Computed values

Within r²SCAN, substitutional Mo on W sites at the (114)[1-10] symmetric tilt grain boundary of C11b-WSi$_2$ (solute at the most compressed W site of the GB, 1 atom per 0.82 nm²) (remark: not checked against measurements) is found to have an E$_{seg}$ vs. substitutional solute in bulk WSi$_2$ (E$_{seg}$ < 0: segregation favored) of -0.01 eV.